a-SiOₓ (x = 1.75, Si40O70 model), one H2 molecule, at one cell's lowest site, centred 3.07 Å from the nearest atom of the undisturbed glass, closest contact H to O 2.85 Å, at rest | r²SCAN+rVV10 (remark: the glass is a bond-switching model) | harmonic wavenumber of the guest with the glass held still (highest mode): 4350 cm-1 | harmonic wavenumber of the guest with the glass held still (2nd highest mode): 290 cm-1 | harmonic wavenumber of the guest with the glass held still (3rd highest mode): 200 cm-1 | harmonic wavenumber of the guest with the glass held still (4th highest mode): 180 cm-1 | harmonic wavenumber of the guest with the glass held still (5th highest mode): 120 cm-1